crystal, system, functional, remark, bond length N-N (at the defect) [Å], net spin moment [μB]
2H-MoS₂, "N_{S}–N_{S} pair, 2H phase, experimental lattice parameters, charge state 0, D_3h symmetry", r2SCAN, the structure may be metastable in r2SCAN, 1.522, 0